DFT results

The (111) facet of Al20V2La in Fd-3m (La termination above 3 Al) was studied in DFT (r2SCAN), where its E_vac − EF equals 3.6 eV.
Within DFT (r2SCAN), the (101) facet of Au2ThSi2 in I4/mmm (half a plane of Th termination above Au) is found to have an isotropic part of the surface stress tensor (positive for tension) of 1.6 N/m.